First-principles data

* niobium molybdenum tin silicide (Nb4MoSn2Si) (No. 140): r2SCAN meta-GGA Fermi-level DOS projected onto Nb 4d orbitals (per eV per Nb atom) 0.80, Fermi-level DOS projected onto Mo 4d orbitals (per eV per Mo atom) 1.17, Fermi-level DOS projected onto Sn 5s orbitals (per eV per Sn atom) 0.015, Fermi-level DOS projected onto Sn 5p orbitals (per eV per Sn atom) 0.17, Fermi-level DOS projected onto Si 3p orbitals (per eV per Si atom) 0.10